| Crystal | Symmetry | System | Method | Remark | Result |
|---|---|---|---|---|---|
| PdBaSi | P2₁3 | holes | HSE06 + spin-orbit coupling | - | Seebeck coefficient α for a doping density of 1e+18/cm³ at 900 K 22 μV K⁻¹; Seebeck coefficient α for a doping density of 1e+19/cm³ at 900 K 22 μV K⁻¹; Seebeck coefficient α for a doping density of 1e+20/cm³ at 900 K 23 μV K⁻¹; Seebeck coefficient α for a doping density of 1e+21/cm³ at 900 K 26 μV K⁻¹ |
| orthorhombic perovskite TiBaO₃ | - | holes | HSE06 + spin-orbit coupling | - | Seebeck coefficient α for a doping density of 1e+18/cm³ at 900 K 825 μV K⁻¹; Seebeck coefficient α for a doping density of 1e+19/cm³ at 900 K 627 μV K⁻¹; Seebeck coefficient α for a doping density of 1e+20/cm³ at 900 K 429 μV K⁻¹; Seebeck coefficient α for a doping density of 1e+21/cm³ at 900 K 234 μV K⁻¹ |
| BiF₅ | I4/m | holes | r2SCAN + spin-orbit coupling | The holes are so heavy that they may hop rather than move in bands, which the calculation assumes | Seebeck coefficient α for a doping density of 1e+18/cm³ at 900 K 935 μV K⁻¹; Seebeck coefficient α for a doping density of 1e+19/cm³ at 900 K 737 μV K⁻¹; Seebeck coefficient α for a doping density of 1e+20/cm³ at 900 K 538 μV K⁻¹; Seebeck coefficient α for a doping density of 1e+21/cm³ at 900 K 340 μV K⁻¹ |
| Ta₂O₅ | Pmmn | holes | HSE06 + spin-orbit coupling | - | Seebeck coefficient α for a doping density of 1e+18/cm³ at 900 K 796 μV K⁻¹; Seebeck coefficient α for a doping density of 1e+19/cm³ at 900 K 598 μV K⁻¹; Seebeck coefficient α for a doping density of 1e+20/cm³ at 900 K 401 μV K⁻¹; Seebeck coefficient α for a doping density of 1e+21/cm³ at 900 K 210 μV K⁻¹ |
| V₃ScO₉ | C2/c | holes | r2SCAN + spin-orbit coupling | The holes are so heavy that they may hop rather than move in bands, which the calculation assumes | Seebeck coefficient α for a doping density of 1e+18/cm³ at 900 K 842 μV K⁻¹; Seebeck coefficient α for a doping density of 1e+19/cm³ at 900 K 643 μV K⁻¹; Seebeck coefficient α for a doping density of 1e+20/cm³ at 900 K 445 μV K⁻¹; Seebeck coefficient α for a doping density of 1e+21/cm³ at 900 K 246 μV K⁻¹ |
| HgCuAgSiS₄ | I4̄ | holes | r2SCAN + spin-orbit coupling | The undoped crystal's own electrons and holes change the coefficient by 10 μV/K or more up to 10¹⁸ per cm³ at 600 K and up to 10¹⁹ at 900 K, and the second set's often at heavier doping and lower temperature too. Those values, of which some even have their sign reversed, hang on the gap, and on giving electrons and holes the same relaxation time. r2SCAN usually makes a gap too narrow. HSE06 gives these bands a gap of 1.45 eV | Seebeck coefficient α for a doping density of 1e+18/cm³ at 900 K -226 μV K⁻¹; Seebeck coefficient α for a doping density of 1e+19/cm³ at 900 K 270 μV K⁻¹; Seebeck coefficient α for a doping density of 1e+20/cm³ at 900 K 414 μV K⁻¹; Seebeck coefficient α for a doping density of 1e+21/cm³ at 900 K 224 μV K⁻¹ |
| ScInF4 | C2/c | electrons | r2SCAN + spin-orbit coupling | - | Seebeck coefficient α for a doping density of 1e+18/cm³ at 900 K -788 μV K⁻¹; Seebeck coefficient α for a doping density of 1e+19/cm³ at 900 K -590 μV K⁻¹; Seebeck coefficient α for a doping density of 1e+20/cm³ at 900 K -392 μV K⁻¹; Seebeck coefficient α for a doping density of 1e+21/cm³ at 900 K -204 μV K⁻¹ |
| BeZnS₂ | Cm | electron transport | r2SCAN + spin-orbit coupling | - | Seebeck coefficient α for a doping density of 1e+18/cm³ at 900 K -633 μV K⁻¹; Seebeck coefficient α for a doping density of 1e+19/cm³ at 900 K -436 μV K⁻¹; Seebeck coefficient α for a doping density of 1e+20/cm³ at 900 K -245 μV K⁻¹; Seebeck coefficient α for a doping density of 1e+21/cm³ at 900 K -91 μV K⁻¹ |
| SrTa2V2O11 | Cm | holes | HSE06 + spin-orbit coupling | - | Seebeck coefficient α for a doping density of 1e+18/cm³ at 900 K 812 μV K⁻¹; Seebeck coefficient α for a doping density of 1e+19/cm³ at 900 K 614 μV K⁻¹; Seebeck coefficient α for a doping density of 1e+20/cm³ at 900 K 416 μV K⁻¹; Seebeck coefficient α for a doping density of 1e+21/cm³ at 900 K 225 μV K⁻¹ |
| X2-Sc₂SiO₅ | - | holes | r2SCAN + spin-orbit coupling | - | Seebeck coefficient α for a doping density of 1e+18/cm³ at 900 K 813 μV K⁻¹; Seebeck coefficient α for a doping density of 1e+19/cm³ at 900 K 615 μV K⁻¹; Seebeck coefficient α for a doping density of 1e+20/cm³ at 900 K 416 μV K⁻¹; Seebeck coefficient α for a doping density of 1e+21/cm³ at 900 K 218 μV K⁻¹ |
| CuAsS₂ | Pnma | electron transport | r2SCAN + spin-orbit coupling | The undoped crystal's own electrons and holes change the coefficient by 10 μV/K or more up to 10¹⁹ per cm³ at 600 K and up to 10²⁰ at 900 K, and the second set's often at heavier doping and lower temperature too. Those values hang on the gap, and on giving electrons and holes the same relaxation time. r2SCAN usually makes a gap too narrow. HSE06 gives these bands a gap of 1.15 eV | Seebeck coefficient α for a doping density of 1e+18/cm³ at 900 K -220 μV K⁻¹; Seebeck coefficient α for a doping density of 1e+19/cm³ at 900 K -270 μV K⁻¹; Seebeck coefficient α for a doping density of 1e+20/cm³ at 900 K -274 μV K⁻¹; Seebeck coefficient α for a doping density of 1e+21/cm³ at 900 K -80 μV K⁻¹ |
| BiInTa2O8 | P-1 | holes | r2SCAN + spin-orbit coupling | The holes are so heavy that they may hop rather than move in bands, which the calculation assumes | Seebeck coefficient α for a doping density of 1e+18/cm³ at 900 K 814 μV K⁻¹; Seebeck coefficient α for a doping density of 1e+19/cm³ at 900 K 616 μV K⁻¹; Seebeck coefficient α for a doping density of 1e+20/cm³ at 900 K 417 μV K⁻¹; Seebeck coefficient α for a doping density of 1e+21/cm³ at 900 K 217 μV K⁻¹ |
| SnCdAg₂Se₃S | Cm | holes | r2SCAN + spin-orbit coupling | The undoped crystal's own electrons and holes change the coefficient by 10 μV/K or more up to 10¹⁹ per cm³ at 600 K and up to 10²⁰ at 900 K, and the second set's often at heavier doping and lower temperature too. Those values, of which some even have their sign reversed, hang on the gap, and on giving electrons and holes the same relaxation time. r2SCAN usually makes a gap too narrow. HSE06 gives these bands a gap of 0.81 eV | Seebeck coefficient α for a doping density of 1e+18/cm³ at 900 K -102 μV K⁻¹; Seebeck coefficient α for a doping density of 1e+19/cm³ at 900 K 53 μV K⁻¹; Seebeck coefficient α for a doping density of 1e+20/cm³ at 900 K 312 μV K⁻¹; Seebeck coefficient α for a doping density of 1e+21/cm³ at 900 K 164 μV K⁻¹ |
| rock-salt TmSb | - | holes | HSE06 | - | Seebeck coefficient α for a doping density of 1e+18/cm³ at 900 K -13 μV K⁻¹; Seebeck coefficient α for a doping density of 1e+19/cm³ at 900 K -13 μV K⁻¹; Seebeck coefficient α for a doping density of 1e+20/cm³ at 900 K -11 μV K⁻¹; Seebeck coefficient α for a doping density of 1e+21/cm³ at 900 K 12 μV K⁻¹ |
| Rb3ScCl6 | Fm-3m | electrons | HSE06 + spin-orbit coupling | - | Seebeck coefficient α for a doping density of 1e+18/cm³ at 900 K -807 μV K⁻¹; Seebeck coefficient α for a doping density of 1e+19/cm³ at 900 K -609 μV K⁻¹; Seebeck coefficient α for a doping density of 1e+20/cm³ at 900 K -410 μV K⁻¹; Seebeck coefficient α for a doping density of 1e+21/cm³ at 900 K -210 μV K⁻¹ |
| Ba₃SeS₂ | Immm | holes | r2SCAN + spin-orbit coupling | - | Seebeck coefficient α for a doping density of 1e+18/cm³ at 900 K 779 μV K⁻¹; Seebeck coefficient α for a doping density of 1e+19/cm³ at 900 K 581 μV K⁻¹; Seebeck coefficient α for a doping density of 1e+20/cm³ at 900 K 384 μV K⁻¹; Seebeck coefficient α for a doping density of 1e+21/cm³ at 900 K 195 μV K⁻¹ |
| Zn₂NI | Pnma | holes | r2SCAN + spin-orbit coupling | - | Seebeck coefficient α for a doping density of 1e+18/cm³ at 900 K 794 μV K⁻¹; Seebeck coefficient α for a doping density of 1e+19/cm³ at 900 K 596 μV K⁻¹; Seebeck coefficient α for a doping density of 1e+20/cm³ at 900 K 398 μV K⁻¹; Seebeck coefficient α for a doping density of 1e+21/cm³ at 900 K 206 μV K⁻¹ |
| LiBaBS3 | P21/c | electrons | r2SCAN + spin-orbit coupling | - | Seebeck coefficient α for a doping density of 1e+18/cm³ at 900 K -615 μV K⁻¹; Seebeck coefficient α for a doping density of 1e+19/cm³ at 900 K -417 μV K⁻¹; Seebeck coefficient α for a doping density of 1e+20/cm³ at 900 K -227 μV K⁻¹; Seebeck coefficient α for a doping density of 1e+21/cm³ at 900 K -89 μV K⁻¹ |
| PdGeS | Pca21 | holes | r2SCAN + spin-orbit coupling | The undoped crystal's own electrons and holes change the coefficient by 10 μV/K or more up to 10¹⁸ per cm³ at 300 K, up to 10¹⁹ at 600 K and up to 10²⁰ at 900 K, and the second set's often at heavier doping and lower temperature too. Those values, of which some even have their sign reversed, hang on the gap, and on giving electrons and holes the same relaxation time. r2SCAN usually makes a gap too narrow. HSE06 gives these bands a gap of 0.46 eV | Seebeck coefficient α for a doping density of 1e+18/cm³ at 900 K -87 μV K⁻¹; Seebeck coefficient α for a doping density of 1e+19/cm³ at 900 K -30 μV K⁻¹; Seebeck coefficient α for a doping density of 1e+20/cm³ at 900 K 241 μV K⁻¹; Seebeck coefficient α for a doping density of 1e+21/cm³ at 900 K 147 μV K⁻¹ |
| Y3Pd2Si3 | Cmcm | holes | r2SCAN + spin-orbit coupling | The undoped crystal's own electrons and holes change the coefficient by 10 μV/K or more up to 10²¹ per cm³ at 300 K, up to 10²¹ at 600 K and up to 10²¹ at 900 K, and the second set's often at heavier doping and lower temperature too. Those values hang on the overlap, and on giving electrons and holes the same relaxation time. HSE06 gives these bands no gap | Seebeck coefficient α for a doping density of 1e+18/cm³ at 900 K 14 μV K⁻¹; Seebeck coefficient α for a doping density of 1e+19/cm³ at 900 K 14 μV K⁻¹; Seebeck coefficient α for a doping density of 1e+20/cm³ at 900 K 14 μV K⁻¹; Seebeck coefficient α for a doping density of 1e+21/cm³ at 900 K 15 μV K⁻¹ |
| GaSnO(BO3) | Pnma | holes | HSE06 + spin-orbit coupling | - | Seebeck coefficient α for a doping density of 1e+18/cm³ at 900 K 711 μV K⁻¹; Seebeck coefficient α for a doping density of 1e+19/cm³ at 900 K 512 μV K⁻¹; Seebeck coefficient α for a doping density of 1e+20/cm³ at 900 K 316 μV K⁻¹; Seebeck coefficient α for a doping density of 1e+21/cm³ at 900 K 133 μV K⁻¹ |
| Zn₂LiRbO₃ | P4₂/mnm | electron transport | HSE06 + spin-orbit coupling | - | Seebeck coefficient α for a doping density of 1e+18/cm³ at 900 K -501 μV K⁻¹; Seebeck coefficient α for a doping density of 1e+19/cm³ at 900 K -306 μV K⁻¹; Seebeck coefficient α for a doping density of 1e+20/cm³ at 900 K -132 μV K⁻¹ |
| Al₂BaAs₂ | P2₁/c | holes | HSE06 + spin-orbit coupling | - | Seebeck coefficient α for a doping density of 1e+18/cm³ at 900 K 681 μV K⁻¹; Seebeck coefficient α for a doping density of 1e+19/cm³ at 900 K 484 μV K⁻¹; Seebeck coefficient α for a doping density of 1e+20/cm³ at 900 K 288 μV K⁻¹; Seebeck coefficient α for a doping density of 1e+21/cm³ at 900 K 111 μV K⁻¹ |
| ZrBi₂SrO₆ | R3 | holes | r2SCAN + spin-orbit coupling | The holes are so heavy that they may hop rather than move in bands, which the calculation assumes | Seebeck coefficient α for a doping density of 1e+18/cm³ at 900 K 813 μV K⁻¹; Seebeck coefficient α for a doping density of 1e+19/cm³ at 900 K 614 μV K⁻¹; Seebeck coefficient α for a doping density of 1e+20/cm³ at 900 K 416 μV K⁻¹; Seebeck coefficient α for a doping density of 1e+21/cm³ at 900 K 213 μV K⁻¹ |